DFT results

r2SCAN meta-GGA gives the (0001) face of ThCo₂H₆ (thorium cobalt hydride) [#191] a work function of 2.0 eV. r2SCAN meta-GGA predicts that cubic Laves phase Cr₂Hf has a volume of 16 Å³ per atom.